Relaxed structures from a DFT study of interstitial H at the Te core of the 30° Shockley partial in CdTe (F-43m)

They can include metastable forms and reference structures, such as a clean host or a free molecule. Learned potentials proposed many of the starting structures, and made any amorphous part.

The defect in the dipole's cell (Cd288HTe288, charge +2, net moment 1 μB), relaxed in r2SCAN:
577
Lattice="24.8616 -22.7179 1.0841 23.4425 22.7179 -1.3517 0 0 18.5481" pbc="T T T"
Cd 33.184 11.858 -0.68
Te 14.409 10.849 -0.643
Te 30.525 10.881 -0.56
Te 19.836 7.079 -0.464
Te 27.896 7.081 -0.451
Cd 30.551 8.052 -0.532
Te 22.487 10.854 -0.481
Cd 17.097 11.781 -0.536
Cd 25.164 11.801 -0.488
Te 17.123 14.637 -0.543
Te 25.172 14.641 -0.468
Cd 19.816 15.565 -0.471
Cd 27.846 15.601 -0.516
Cd 27.969 4.249 -0.351
Cd 22.517 8.013 -0.435
Te 19.88 18.415 -0.393
Te 27.892 18.441 -0.437
Cd 22.573 19.377 -0.379
Te 30.876 -0.517 -0.126
Cd 17.509 0.487 -0.096
Cd 25.516 0.462 -0.135
Cd 33.486 0.511 -0.127
Cd 31.104 -3.356 0.115
Cd 23.024 -3.315 0.054
Te 36.618 -4.21 0.21
Cd 15.011 -3.331 0.242
Te 33.915 -8.044 0.252
Cd 36.597 -7.092 0.334
Cd 12.394 -7.063 0.564
Te 12.346 -4.223 0.643
Cd 39.326 -3.382 0.609
Te 9.731 -8.034 0.71
Cd 7.124 -3.321 0.843
Te 47.604 -0.497 0.843
Te 39.591 -0.505 0.903
Cd 44.953 0.472 0.908
Te 7.325 -0.476 1
Cd 4.655 0.49 1.069
Te 4.903 3.32 1.33
Cd 39.96 4.371 1.313
Cd 7.601 4.268 1.369
Te 39.939 7.174 1.382
Te 7.667 7.108 1.467
Cd 37.231 0.755 1.567
Te 37.259 3.51 1.635
Cd 10.37 8.007 1.625
Cd 34.545 8.121 1.619
Te 34.538 10.935 1.626
Te 13.149 3.242 1.728
Cd 13.071 11.807 1.667
Te 15.78 7.067 1.773
Te 31.908 7.108 1.782
Cd 18.467 8.001 1.845
Te 18.449 10.85 1.788
Te 26.508 10.86 1.828
Cd 21.134 11.785 1.834
Cd 29.176 11.818 1.764
Te 21.153 14.631 1.847
Te 29.175 14.652 1.795
Cd 15.83 4.219 1.863
Cd 31.943 4.286 1.871
Te 23.871 7.077 1.89
Cd 26.541 8.024 1.866
Cd 23.834 15.582 1.853
Te 23.893 18.425 1.933
Cd 26.571 19.398 1.895
Te 21.287 3.301 1.972
Te 29.318 3.284 1.973
Cd 23.958 4.24 1.989
Te 18.852 -0.477 2.22
Te 26.871 -0.499 2.192
Te 34.869 -0.506 2.203
Cd 13.529 0.44 2.234
Cd 21.512 0.472 2.174
Cd 29.522 0.458 2.178
Cd 24.415 -18.448 2.441
Te 24.382 -4.261 2.375
Te 32.495 -4.274 2.448
Cd 19.009 -3.308 2.423
Cd 27.056 -3.333 2.377
Te 21.73 -19.419 2.508
Te 24.483 -15.613 2.526
Cd 27.167 -14.663 2.509
Te 27.185 -11.823 2.529
Te 21.787 -8.03 2.524
Te 29.856 -8.048 2.504
Cd 24.463 -7.096 2.481
Cd 35.183 -3.374 2.493
Cd 19.183 -14.618 2.611
Te 19.153 -11.797 2.644
Cd 21.832 -10.86 2.559
Cd 29.871 -10.895 2.556
Cd 16.423 -7.094 2.64
Cd 32.541 -7.134 2.564
Te 16.351 -4.267 2.559
Te 35.25 -11.855 2.655
Te 37.944 -8.043 2.669
Cd 13.773 -10.855 2.809
Te 13.751 -8.032 2.846
Cd 40.642 -7.146 2.858
Te 40.695 -4.282 2.926
Cd 8.401 -7.108 3.048
Cd 43.409 -3.362 3.009
Cd 11.069 -3.262 3.048
Te 8.423 -4.277 3.146
Te 43.596 -0.514 3.212
Cd 40.984 0.515 3.224
Cd 8.601 0.562 3.343
Te 3.294 -0.478 3.368
Cd 0.635 0.48 3.434
Te 11.188 -0.487 3.542
Te 41.194 3.317 3.616
Te 8.955 3.36 3.704
Cd 38.598 8.097 3.713
Te 35.91 7.204 3.925
Cd 11.702 4.202 3.973
Cd 35.861 4.407 3.966
Te 11.712 7.055 3.957
Te 14.409 10.843 3.997
Cd 33.181 11.843 3.957
Cd 14.407 7.981 4.086
Cd 30.55 8.044 4.104
Te 30.521 10.872 4.076
Cd 17.096 11.776 4.103
Cd 25.158 11.798 4.147
Te 17.12 14.633 4.095
Cd 27.838 15.598 4.119
Te 17.238 3.296 4.202
Te 33.291 3.311 4.195
Te 19.829 7.08 4.175
Te 27.894 7.077 4.185
Cd 22.511 8.012 4.203
Te 22.48 10.852 4.156
Te 25.164 14.637 4.168
Cd 19.812 15.562 4.166
Te 19.871 18.412 4.243
Te 27.879 18.435 4.203
Te 25.316 3.289 4.316
Cd 19.916 4.242 4.277
Cd 27.97 4.246 4.286
Cd 22.562 19.375 4.255
Te 22.866 -0.484 4.5
Te 30.874 -0.518 4.511
Cd 25.524 0.461 4.499
Cd 33.484 0.507 4.51
Te 14.965 -0.515 4.56
Cd 17.592 0.496 4.577
Cd 28.423 -18.449 4.741
Te 20.365 -4.26 4.735
Te 28.422 -4.274 4.706
Cd 23.029 -3.315 4.687
Te 25.73 -19.407 4.755
Cd 20.437 -18.434 4.833
Te 28.501 -15.61 4.826
Cd 23.16 -14.652 4.848
Cd 25.841 -10.879 4.845
Te 25.81 -8.04 4.804
Cd 20.44 -7.09 4.843
Cd 28.492 -7.118 4.815
Te 36.618 -4.21 4.847
Cd 31.101 -3.357 4.752
Te 20.478 -15.606 4.921
Cd 31.194 -14.679 4.88
Te 23.159 -11.818 4.875
Te 31.22 -11.83 4.881
Te 17.771 -8.039 4.948
Te 33.915 -8.049 4.894
Cd 15.042 -3.323 4.911
Cd 17.81 -10.862 4.969
Cd 33.913 -10.913 4.974
Cd 36.595 -7.092 4.972
Te 15.135 -11.806 5.101
Cd 12.418 -7.143 5.2
Cd 39.326 -3.381 5.245
Te 12.411 -4.327 5.283
Te 9.735 -8.054 5.351
Cd 7.108 -3.304 5.476
Te 39.595 -0.504 5.539
Te 47.585 -0.498 5.47
Cd 44.937 0.474 5.54
Te 7.227 -0.466 5.613
Cd 4.583 0.502 5.717
Te 4.888 3.325 5.98
Cd 7.6 4.252 6.041
Cd 39.96 4.368 5.951
Te 39.937 7.171 6.023
Cd 12.72 0.341 6.073
Te 7.668 7.096 6.123
Cd 37.233 0.751 6.202
Te 13.061 3.19 6.282
Te 37.259 3.506 6.271
Cd 10.379 7.973 6.291
Cd 34.542 8.103 6.255
Te 34.538 10.915 6.262
Cd 13.064 11.802 6.303
Te 15.75 6.989 6.407
Te 31.904 7.099 6.419
Te 18.434 10.82 6.424
Cd 29.167 11.799 6.4
Te 29.156 14.629 6.428
Cd 15.786 4.113 6.499
Cd 31.941 4.278 6.508
Te 23.868 7.073 6.524
Cd 18.427 7.964 6.484
Cd 26.538 8.016 6.502
Te 26.498 10.85 6.464
Cd 21.117 11.766 6.472
Te 21.14 14.615 6.484
Cd 23.821 15.571 6.489
Cd 26.548 19.388 6.527
Te 21.29 3.299 6.604
Te 29.315 3.28 6.611
Cd 23.958 4.239 6.625
Te 23.871 18.415 6.569
Te 26.87 -0.501 6.832
Te 34.869 -0.508 6.84
Cd 21.55 0.474 6.822
Cd 29.521 0.454 6.816
Te 18.907 -0.487 6.881
Te 24.38 -4.262 7.014
Cd 27.054 -3.334 7.014
Te 21.723 -19.418 7.145
Cd 24.407 -18.444 7.077
Cd 27.164 -14.662 7.145
Te 29.853 -8.049 7.142
Cd 24.46 -7.097 7.118
Te 32.493 -4.274 7.086
Cd 35.182 -3.376 7.13
Cd 19.022 -3.318 7.052
Te 24.478 -15.609 7.163
Cd 19.181 -14.62 7.248
Te 27.181 -11.821 7.166
Cd 21.829 -10.86 7.196
Cd 29.869 -10.897 7.197
Te 21.784 -8.03 7.164
Cd 32.538 -7.134 7.202
Te 16.38 -4.288 7.214
Te 35.25 -11.88 7.302
Te 19.149 -11.799 7.283
Te 37.941 -8.049 7.306
Cd 16.436 -7.104 7.277
Cd 13.787 -10.922 7.44
Te 13.787 -8.11 7.468
Cd 40.638 -7.15 7.494
Te 40.692 -4.285 7.563
Cd 11.072 -3.419 7.628
Cd 43.404 -3.362 7.647
Cd 8.381 -7.138 7.679
Te 8.387 -4.316 7.773
Te 43.594 -0.514 7.852
Cd 40.982 0.515 7.865
Te 3.233 -0.486 8.006
Cd 8.495 0.448 7.979
Te 11.071 -0.646 8.135
Cd 0.587 0.485 8.072
Te 41.191 3.318 8.258
Te 8.948 3.259 8.351
Cd 38.6 8.089 8.36
Cd 11.705 4.063 8.61
Cd 35.862 4.402 8.605
Te 11.718 6.953 8.603
Te 35.91 7.198 8.564
Te 14.401 10.823 8.627
Cd 33.174 11.82 8.59
Cd 14.39 7.957 8.702
Cd 30.546 8.032 8.741
Te 30.513 10.858 8.712
Cd 17.086 11.765 8.734
Te 17.114 14.623 8.73
Te 17.222 3.242 8.833
Te 33.291 3.308 8.834
Te 19.821 7.059 8.804
Te 27.889 7.071 8.822
Cd 22.5 7.999 8.836
Te 22.473 10.84 8.791
Cd 25.149 11.787 8.783
Te 25.152 14.626 8.803
Cd 19.805 15.557 8.802
Cd 27.824 15.583 8.75
Te 27.855 18.418 8.833
Cd 19.885 4.215 8.898
Cd 27.968 4.241 8.923
Te 19.865 18.407 8.88
Cd 22.555 19.373 8.895
Te 14.839 -0.533 8.994
Te 25.314 3.286 8.953
Cd 25.532 0.459 9.145
Cd 33.485 0.504 9.148
Te 22.876 -0.487 9.155
Te 30.873 -0.519 9.151
Cd 17.448 0.389 9.168
Te 28.42 -4.274 9.344
Cd 23.03 -3.319 9.33
Te 25.716 -19.405 9.394
Cd 28.408 -18.441 9.381
Te 25.807 -8.04 9.442
Te 20.366 -4.259 9.384
Cd 31.1 -3.358 9.389
Cd 20.433 -18.433 9.472
Te 28.494 -15.603 9.466
Cd 23.157 -14.651 9.486
Cd 31.191 -14.682 9.525
Te 23.156 -11.817 9.514
Te 31.218 -11.833 9.521
Cd 25.837 -10.879 9.483
Te 33.914 -8.052 9.531
Cd 20.442 -7.088 9.487
Cd 28.489 -7.118 9.452
Te 36.617 -4.212 9.484
Cd 15.058 -3.252 9.542
Te 20.475 -15.604 9.561
Cd 17.809 -10.868 9.612
Cd 33.912 -10.915 9.609
Te 17.775 -8.044 9.595
Cd 36.594 -7.094 9.609
Te 15.135 -11.816 9.759
Cd 12.432 -7.246 9.802
Te 12.478 -4.447 9.839
Cd 39.325 -3.382 9.883
Te 9.729 -8.08 9.979
Cd 7.081 -3.322 10.096
Te 47.577 -0.5 10.125
Te 39.596 -0.505 10.179
Cd 44.931 0.472 10.185
Te 7.12 -0.487 10.268
Cd 4.5 0.517 10.345
Te 4.882 3.328 10.615
Cd 39.959 4.371 10.594
Cd 7.612 4.222 10.663
Te 39.935 7.174 10.674
Cd 37.235 0.751 10.845
Te 7.672 7.07 10.757
Te 37.258 3.507 10.912
Cd 10.384 7.954 10.902
Cd 34.542 8.102 10.893
Te 34.537 10.914 10.9
Cd 13.064 11.794 10.933
Te 13.174 3.216 10.967
Te 15.78 7.062 11.038
Cd 29.165 11.796 11.035
Cd 15.844 4.216 11.108
Cd 31.942 4.277 11.147
Te 31.904 7.098 11.058
Cd 18.466 7.996 11.115
Cd 26.534 8.013 11.139
Te 18.445 10.844 11.06
Te 26.496 10.848 11.1
Cd 21.13 11.779 11.108
Te 21.144 14.625 11.121
Te 29.155 14.628 11.059
Cd 23.825 15.574 11.126
Te 21.279 3.298 11.233
Te 29.315 3.279 11.25
Te 23.864 7.07 11.159
Te 23.873 18.417 11.207
Cd 26.55 19.385 11.159
Cd 13.685 0.41 11.336
Cd 23.95 4.234 11.258
Te 18.867 -0.49 11.486
Te 26.871 -0.501 11.478
Te 34.87 -0.508 11.478
Cd 21.517 0.473 11.452
Cd 29.523 0.455 11.457
Te 11.056 -0.661 11.585
Cd 24.401 -18.443 11.717
Te 24.381 -4.262 11.657
Te 32.494 -4.275 11.723
Cd 19.029 -3.313 11.705
Cd 27.055 -3.334 11.654
Te 21.718 -19.419 11.783
Te 24.475 -15.608 11.801
Cd 27.16 -14.66 11.786
Te 27.179 -11.82 11.803
Cd 21.827 -10.86 11.837
Cd 29.866 -10.894 11.832
Te 21.784 -8.03 11.808
Te 29.852 -8.047 11.778
Cd 24.46 -7.097 11.759
Cd 32.538 -7.135 11.838
Te 16.38 -4.289 11.835
Cd 35.182 -3.376 11.767
Cd 19.179 -14.619 11.89
Te 35.252 -11.897 11.931
Te 19.148 -11.798 11.929
Te 37.941 -8.056 11.941
Cd 16.427 -7.112 11.914
Cd 13.786 -10.918 12.097
Te 13.776 -8.102 12.13
Cd 40.637 -7.153 12.13
Cd 11.062 -3.436 12.065
Te 40.692 -4.288 12.2
Cd 8.381 -7.146 12.302
Cd 43.405 -3.365 12.287
Te 8.389 -4.319 12.386
Te 43.596 -0.516 12.499
Cd 8.616 0.485 12.502
Cd 40.984 0.513 12.505
Te 3.232 -0.49 12.667
Cd 0.587 0.485 12.727
Te 41.192 3.315 12.897
Te 9.007 3.27 12.981
Cd 38.597 8.107 13.008
Cd 11.755 4.122 13.225
Cd 35.863 4.409 13.244
Te 11.729 6.992 13.242
Te 35.91 7.206 13.205
Cd 33.18 11.835 13.225
Cd 14.406 7.98 13.343
Te 14.407 10.842 13.267
Te 30.519 10.868 13.349
Te 19.832 7.073 13.444
Cd 30.548 8.04 13.378
Te 22.482 10.849 13.429
Cd 17.094 11.776 13.373
Cd 25.159 11.796 13.42
Te 17.119 14.633 13.368
Te 25.164 14.636 13.439
Cd 19.812 15.562 13.441
Cd 27.837 15.594 13.383
Te 17.233 3.291 13.468
Te 33.293 3.313 13.474
Cd 19.913 4.231 13.54
Te 27.891 7.074 13.458
Cd 22.513 8.008 13.475
Te 19.873 18.412 13.52
Te 27.877 18.433 13.465
Cd 22.565 19.373 13.537
Te 25.309 3.288 13.588
Cd 27.965 4.243 13.56
Te 14.871 -0.52 13.785
Te 22.853 -0.484 13.788
Te 30.877 -0.517 13.79
Cd 17.522 0.469 13.779
Cd 25.514 0.46 13.781
Cd 33.487 0.508 13.786
Te 25.719 -19.405 14.03
Cd 28.411 -18.441 14.018
Te 20.363 -4.258 14.032
Te 28.423 -4.272 13.983
Cd 31.102 -3.355 14.026
Cd 23.03 -3.315 13.969
Cd 20.433 -18.434 14.111
Te 28.495 -15.604 14.103
Cd 23.157 -14.652 14.126
Cd 31.192 -14.683 14.148
Cd 25.838 -10.879 14.121
Te 25.81 -8.04 14.08
Cd 20.439 -7.089 14.128
Cd 28.49 -7.115 14.089
Te 36.617 -4.214 14.12
Cd 15.033 -3.34 14.134
Te 20.476 -15.606 14.199
Te 23.158 -11.817 14.152
Te 31.22 -11.835 14.152
Cd 33.915 -10.922 14.237
Te 33.916 -8.057 14.164
Te 17.766 -8.033 14.24
Cd 36.595 -7.097 14.243
Cd 17.806 -10.858 14.253
Te 15.13 -11.795 14.421
Cd 12.409 -7.147 14.424
Te 12.38 -4.318 14.416
Cd 39.325 -3.384 14.52
Te 9.729 -8.059 14.614
Cd 7.104 -3.316 14.713
Te 7.265 -0.468 14.834
Te 39.593 -0.507 14.816
Te 47.588 -0.501 14.779
Cd 44.94 0.471 14.83
H 10.683 -0.704 14.889
Cd 4.603 0.502 14.95
Te 4.909 3.322 15.241
Cd 39.96 4.372 15.231
Cd 7.627 4.237 15.278
Te 39.939 7.175 15.309
Te 7.675 7.081 15.384
Cd 37.235 0.755 15.482
Te 37.26 3.51 15.55
Cd 10.383 7.972 15.542
Cd 34.545 8.122 15.531
Te 34.538 10.938 15.54
Te 13.173 3.277 15.628
Cd 13.066 11.804 15.574
Te 15.786 7.079 15.681
Te 31.908 7.11 15.695
Te 18.453 10.855 15.698
Te 26.5 10.852 15.738
Cd 21.139 11.788 15.746
Cd 29.169 11.8 15.673
Te 29.152 14.633 15.699
Cd 15.87 4.237 15.765
Cd 31.942 4.288 15.783
Te 23.869 7.072 15.799
Cd 18.476 8.008 15.755
Cd 26.539 8.017 15.776
Te 21.156 14.634 15.758
Cd 23.839 15.583 15.764
Te 23.899 18.426 15.845
Cd 26.578 19.399 15.8
Te 21.283 3.299 15.878
Te 29.316 3.285 15.886
Cd 23.955 4.236 15.898
Te 18.833 -0.473 16.131
Te 26.869 -0.498 16.108
Te 34.872 -0.506 16.116
Cd 13.681 0.534 16.091
Cd 21.499 0.471 16.09
Cd 29.52 0.46 16.091
Te 24.383 -4.261 16.294
Cd 19.011 -3.302 16.336
Cd 27.057 -3.332 16.291
Te 21.723 -19.42 16.42
Cd 24.406 -18.446 16.355
Te 24.478 -15.611 16.438
Cd 27.161 -14.66 16.423
Te 27.182 -11.82 16.439
Te 21.787 -8.03 16.444
Te 29.855 -8.045 16.412
Cd 24.464 -7.096 16.396
Te 32.496 -4.273 16.358
Cd 35.184 -3.375 16.403
Cd 19.183 -14.617 16.526
Cd 21.832 -10.861 16.475
Cd 29.868 -10.892 16.462
Cd 32.541 -7.133 16.469
Te 16.347 -4.262 16.472
Te 11.063 -0.657 16.513
Te 35.253 -11.883 16.568
Te 19.152 -11.796 16.563
Te 37.942 -8.047 16.579
Cd 16.412 -7.095 16.554
Cd 13.768 -10.835 16.734
Te 13.733 -8.008 16.773
Cd 40.64 -7.148 16.768
Te 40.694 -4.284 16.837
Cd 11.066 -3.541 16.792
Cd 8.376 -7.149 16.942
Cd 43.408 -3.364 16.924
Te 8.37 -4.315 17.028
Te 43.595 -0.517 17.135
Cd 40.983 0.512 17.14
Cd 8.488 0.554 17.2
Te 3.318 -0.477 17.289
Cd 0.654 0.477 17.355
Te 41.196 3.314 17.531
Te 9 3.31 17.618
Cd 38.594 8.12 17.632
Te 35.911 7.212 17.839
Cd 11.759 4.148 17.92
Cd 35.863 4.414 17.879
Te 11.724 7.013 17.882
Cd 14.406 7.989 17.991
Te 17.236 3.303 18.12
Te 33.293 3.316 18.107
Te 25.314 3.291 18.227
Cd 19.921 4.238 18.186
Te 22.855 -0.483 18.415
Te 14.845 -0.497 18.473
Cd 28.424 -18.45 18.646
Te 28.426 -4.273 18.618
Te 25.733 -19.408 18.663
Cd 20.438 -18.435 18.748
Te 28.499 -15.61 18.735
Te 25.814 -8.04 18.716
Cd 28.494 -7.117 18.726
Te 20.354 -4.253 18.655
Te 20.48 -15.607 18.835
Cd 23.161 -14.653 18.763
Cd 31.188 -14.672 18.775
Te 23.163 -11.819 18.788
Te 31.219 -11.826 18.785
Cd 25.843 -10.879 18.759
Cd 20.437 -7.085 18.758
Cd 17.808 -10.855 18.884
Cd 33.911 -10.905 18.87
Te 17.764 -8.029 18.864
Te 15.126 -11.78 19.03
